Simulation summary

Task: estimate the r²SCAN result for the (11-24) Ni2In-type MnNiGa surface.
Answer: work function Φ 4.39 eV

Q: What does r²SCAN give for honeycomb sodium iridate?
A: The density is 7.06 g/cm^3, the formation energy with respect to competing phases is 8 meV/atom, the E_coh is 4.34 eV/atom and the density of states at the Fermi level is 0.15 per eV per atom.

Task: estimate the r²SCAN result for La3Ni2Ge2 (Immm) (anion: Ge).
Answer: hydrolysis reaction energy ΔE for GeH4 generation -1.97 eV per H₂O

Q: What does G0W0 with spin-orbit coupling give for orthorhombic MgGa2SiN4 (Pmn21, No. 31)?
A: The calculated bandgap is 4.92 eV.

Task: estimate the r²SCAN result for the (010) surface of Hf5Co (Cmcm) (no spin).
Answer: specific surface energy 1.97 J/m²

Task: estimate the HSE result for monazite lanthanum chromate(V).
Answer: calculated minimum direct band gap 2.39 eV, density 5.15 g/cm^3 and formation energy with respect to competing phases 14 meV/atom

Q: What does r2SCAN+rVV10 give for orthorhombic CdZn2O3 (Imm2, No. 44)?
A: The V/N is 13.0 A^3/atom.

Task: estimate the r²SCAN result for the (001) surface of spinel Cu2GeO4 (I41/amd).
Answer: specific surface energy 1.23 J/m²

Task: estimate the r²SCAN result for tetragonal Pr2Co3RuGe4 (P-4m2, No. 115) (remark: 4f moments left out).
Answer: magnetic moment 0.00 μB/atom

Q: What does r2SCAN+rVV10 give for monoclinic LaBi3Te6 (P21/m, No. 11)?
A: The G-modulus is 14 GPa and the Young's modulus is 36 GPa.

Q: What does r2SCAN+rVV10 give for Er4RhTe3 (P2/c)?
A: The enthalpy of formation is -1.37 eV/atom.

Q: What does r²SCAN give for orthorhombic Ta3AlC (Cmcm, No. 63)?
A: The density is 13.08 g/cm^3, the formation energy with respect to competing phases is 34 meV/atom, the E_coh is 7.53 eV/atom and the density of states at the Fermi level is 0.34 per eV per atom.